Task: estimate the r2SCAN+rVV10 result for AlSiTe (R-3m, No. 166).
Answer: energy of formation -0.29 eV per atom

Task: estimate the r²SCAN result for spinel MnV2O4.
Answer: energy of formation -2.48 eV per atom